DFT results

r2SCAN+DMFT at 600 K with a fixed double counting, paramagnetic, with an assumed rate for phonons run on V7Pt (space group Im-3m) (remark: with mostly assumed scattering) finished: dc resistivity ρ at T = 600 K (DMFT) = 31 uOhm cm, S (DMFT, 600 K) = -12.7 μV/K
r2SCAN+DMFT at 600 K with a fixed double counting, paramagnetic, with an assumed rate for phonons run on Mn4FeGa5 (space group P4/mmm, no. 123) finished: dc resistivity ρ at T = 600 K (DMFT) = 171 uOhm cm, S (DMFT, 600 K) = -1.8 μV/K
r2SCAN+DMFT at 600 K with a fixed double counting, paramagnetic, with an assumed rate for phonons run on Fe2VSi (space group Fm-3m, no. 225) (remark: with mostly assumed scattering) finished: dc resistivity ρ at T = 600 K (DMFT) = 112 uOhm cm
r2SCAN+DMFT at 600 K with a fixed double counting, paramagnetic, with an assumed rate for phonons run on FeCo4Ni8 (space group C2/m, no. 12) finished: dc resistivity ρ at T = 600 K (DMFT) = 48.5 uOhm cm, Seebeck coefficient S of the paramagnetic phase at T = 600 K from DMFT = 11 μV/K
r2SCAN+DMFT at 600 K with a fixed double counting, paramagnetic, with an assumed rate for phonons run on C14 Laves phase NbFe2 (space group P63/mmc) finished: dc resistivity ρ at T = 600 K (DMFT) = 74 uOhm cm
r2SCAN+DMFT at 600 K with a fixed double counting, paramagnetic, with an assumed rate for phonons run on Fe5B2 (space group C2/c, no. 15), double counting: fixed, bands: r2scan, kelvin: 600 finished: dc resistivity ρ at T = 600 K (DMFT) = 95 uOhm cm
r2SCAN+DMFT at 600 K with a fixed double counting, paramagnetic, with an assumed rate for phonons run on Fe7Al12 (space group P-1) finished: dc resistivity ρ at T = 600 K (DMFT) = 204 uOhm cm
r2SCAN+DMFT at 600 K with a fixed double counting, paramagnetic, with an assumed rate for phonons run on YCo3Ni2 (space group P6/mmm, no. 191) (remark: with mostly assumed scattering) finished: dc resistivity ρ at T = 600 K (DMFT) = 52 uOhm cm
r2SCAN+DMFT at 600 K with a fixed double counting, paramagnetic, with an assumed rate for phonons run on Mn3Fe3Ga2 (space group Pmmm) finished: dc resistivity ρ at T = 600 K (DMFT) = 142 uOhm cm, S (DMFT, 600 K) = -0.4 μV/K
r2SCAN+DMFT at 600 K with a fixed double counting, paramagnetic, with an assumed rate for phonons run on FeCo4Ga (space group P3m1, no. 156), double counting: fixed, bands: r2scan, kelvin: 600 finished: dc resistivity ρ at T = 600 K (DMFT) = 127 uOhm cm, S (DMFT, 600 K) = 2 μV/K
r2SCAN+DMFT at 600 K with a fixed double counting, paramagnetic, with an assumed rate for phonons run on Fe2B7 (space group Pbam, no. 55) (remark: with mostly assumed scattering) finished: dc resistivity ρ at T = 600 K (DMFT) = 188 uOhm cm, Seebeck coefficient S of the paramagnetic phase at T = 600 K from DMFT = 1 μV/K
r2SCAN+DMFT at 600 K with a fixed double counting, paramagnetic, with an assumed rate for phonons run on Fe6Ga2B (space group P-62m, no. 189) finished: dc resistivity ρ at T = 600 K (DMFT) = 135 uOhm cm, Seebeck coefficient S of the paramagnetic phase at T = 600 K from DMFT = -4 μV/K
r2SCAN+DMFT at 600 K with a fixed double counting, paramagnetic, with an assumed rate for phonons run on Fe13Ga3 (space group Amm2, no. 38) finished: dc resistivity ρ at T = 600 K (DMFT) = 132 uOhm cm, S (DMFT, 600 K) = 3.2 μV/K
r2SCAN+DMFT at 600 K with a fixed double counting, paramagnetic, with an assumed rate for phonons run on Heusler Co2MnSi, double counting: fixed, bands: r2scan, kelvin: 600 finished: dc resistivity ρ at T = 600 K (DMFT) = 170 uOhm cm, S (DMFT, 600 K) = -25.2 μV/K
r2SCAN+DMFT at 600 K with a fixed double counting, paramagnetic, with an assumed rate for phonons run on MnAl2Si (space group P6_3/mmc, no. 194) (remark: with mostly assumed scattering) finished: dc resistivity ρ at T = 600 K (DMFT) = 53 uOhm cm, S (DMFT, 600 K) = -19.6 μV/K
r2SCAN+DMFT at 600 K with a fixed double counting, paramagnetic, with an assumed rate for phonons run on Ta2Fe3Ga (space group P6_3/mmc, no. 194) finished: dc resistivity ρ at T = 600 K (DMFT) = 96 uOhm cm
r2SCAN+DMFT at 600 K with a fixed double counting, paramagnetic, with an assumed rate for phonons run on Fe4AlGe (space group P3m1, no. 156), double counting: fixed, bands: r2scan, kelvin: 600 finished: dc resistivity ρ at T = 600 K (DMFT) = 179 uOhm cm, S (DMFT, 600 K) = 13.2 μV/K
r2SCAN+DMFT at 600 K with a fixed double counting, paramagnetic, with an assumed rate for phonons run on ZrFe6Ge6 (space group P6/mmm) finished: dc resistivity ρ at T = 600 K (DMFT) = 119 uOhm cm
r2SCAN+DMFT at 600 K with a fixed double counting, paramagnetic, with an assumed rate for phonons run on DyYFe4 (space group F-43m, no. 216) finished: dc resistivity ρ at T = 600 K (DMFT) = 119 uOhm cm
r2SCAN+DMFT at 600 K with a fixed double counting, paramagnetic, with an assumed rate for phonons run on rhombohedral Y2Fe17 (space group R-3m, no. 166) finished: dc resistivity ρ at T = 600 K (DMFT) = 98 uOhm cm
r2SCAN+DMFT at 600 K with a fixed double counting, paramagnetic, with an assumed rate for phonons run on Fe7C3 (space group P63mc) finished: dc resistivity ρ at T = 600 K (DMFT) = 89 uOhm cm
r2SCAN+DMFT at 600 K with a fixed double counting, paramagnetic, with an assumed rate for phonons run on CsCr2Se4 (space group P2/m, no. 10) finished: dc resistivity ρ at T = 600 K (DMFT) = 389 uOhm cm
r2SCAN+DMFT at 600 K with a fixed double counting, paramagnetic, with an assumed rate for phonons run on NdFe6Ga6 (space group Immm) finished: dc resistivity ρ at T = 600 K (DMFT) = 149 uOhm cm, Seebeck coefficient S of the paramagnetic phase at T = 600 K from DMFT = -4 μV/K
r2SCAN+DMFT at 600 K with a fixed double counting, paramagnetic, with an assumed rate for phonons run on ZrCoGa (space group P-62m, no. 189) (remark: with mostly assumed scattering) finished: dc resistivity ρ at T = 600 K (DMFT) = 83 uOhm cm, S (DMFT, 600 K) = -8.3 μV/K